DFT results

crystal  space group  system  method  remark  result
rutile vanadium(IV) oxide  -  Si atom occupying an O lattice site, Si doping level: 12.5%  DFT-PBEsol  doubtful: the cells may differ in a second way, such as a distortion that only some of them made, so their differences needn't come from the stated change  lattice parameter c 2.996 angstrom; doped-site bond distance d_avg, averaged over the 3 nearest neighbours 1.727 angstrom; per-atom volume change ΔV/V_0 14.31 %
cuprous hexafluoroantimonate (CuSbF6)  #163  Cd atom occupying a Cu lattice site, 1-in-6 replacement  DFT-r2SCAN  -  lattice parameter c 9.818 angstrom; doped-site bond distance d_avg, averaged over the 6 nearest neighbours 2.228 angstrom; per-atom volume change ΔV/V_0 2.046 %
scheelite-type LuVO4  I41/a  Au substituting for V, 1 in 4  DFT-HSE06  -  lattice parameter c 10.88 angstrom; doped-site bond distance d_avg, averaged over the 4 nearest neighbours 1.953 angstrom; per-atom volume change ΔV/V_0 0.715 %
Li3Ge  Immm  -  DFT-PBEsol  -  lattice parameter c 6.214 angstrom; calculated density 2.603 g/cm^3
cesium bisulfide (CsHS)  #87  Cl atom occupying a S lattice site, 1-in-8 replacement  DFT-r2SCAN  -  lattice parameter c 9.045 angstrom; mean distance between the dopant and the closest atom 2.750 angstrom; per-atom volume change ΔV/V_0 0.278 %
AsOF  #33  Sn atom occupying an As lattice site, 1-in-8 replacement  HSE06+D3  -  lattice parameter c 4.569 angstrom; doped-site bond distance d_avg, averaged over the 3 nearest neighbours 1.995 angstrom; per-atom volume change ΔV/V_0 -2.612 %
VMoO5  P4/n  W substituting for Mo, 1 in 4  DFT-PBEsol  doubtful  lattice parameter c 4.436 angstrom
Pb7S6Te  #166  Bi atom occupying a Pb lattice site (site 1 of 4), Bi doping level: 4.76%  DFT-r2SCAN  doubtful  lattice parameter c 73.41 angstrom